r²SCAN+rVV10 predicts that Li-doped monoclinic Hf$_{0.5}$Zr$_{0.5}$O$_2$ (P21/c) with Li on 6.25% of cation sites and charge-compensating vacancies on 4.69% of O sites (stress-free, one quasi-random Hf15Zr15Li2O61 cell) has a mean Born effective charge of Li of 1.15 e, a mean Born effective charge of Hf of 5.07 e, a mean Born effective charge of Zr of 5.17 e and a mean Born effective charge of O of -2.56 e.